{"compound": "the transition state for diffusion of N into the stepped Rh(211) surface", "system": "the most weakly bound atom of an adsorbed layer of 5.6 N atoms/nm² (4 per cell), with the others left on the surface, between its most stable site on the surface and that up to 2.15 Å deep", "method": "rev-vdW-DF2", "N vibrational frequency (lower of two transverse modes, frozen lattice) [cm^-1]": 656, "vibrational wavenumber of N in the frozen host (upper of two modes normal to the path) [cm^-1]": 765}
{"compound": "N absorbed interstitially just under the Al-terminated NiAl(100) surface", "system": "10.6 N/nm² adlayer (7 per cell), weakest-bound atom placed in its most stable position at most 2.15 Å beneath the surface, all others adsorbed", "method": "rev-vdW-DF2", "remark": "metastable, as a structure with another adatom moved lies lower", "ν_min(N) (lowest of 3 modes, fixed host) [cm^-1]": 378, "N local vibrational mode (LVM) frequency, middle of three, host frozen [cm^-1]": 399, "ν_max(N) (highest of 3 modes, fixed host) [cm^-1]": 786}